DFT results

compound	space group	method	result
Zr5Fe2	C2/c	r2SCAN	DOS(EF) 1.02 per eV per atom
Ca2YCu2Al7	R-3m	r2SCAN	zz component of the Ca electric-field-gradient tensor in its principal axis system -0.47 ×10²¹ V/m²; ηQ(Ca) 0.00; magnitude of e²qQ/h at the Ca site 0.461 MHz; highest Ca NQR frequency 0.099 MHz; zz component of the Y electric-field-gradient tensor in its principal axis system 3.76 ×10²¹ V/m²; ηQ(Y) 0.00
C5H6N2O2S	P-1	r2SCAN+rVV10 shifted to the HSE06 gap	refractive index at 589 nm for light polarized at 49° to b 1.56; index of refraction at 589 nm along a principal axis tilted 39° from a 1.86; refractive index (589 nm, 43° from c) 2.08
La2MnAl3	P63/mmc	r2SCAN	worst-axis resistivity scaling figure of merit ρ0 × λ 36.6 ×10⁻¹⁶ Ω m²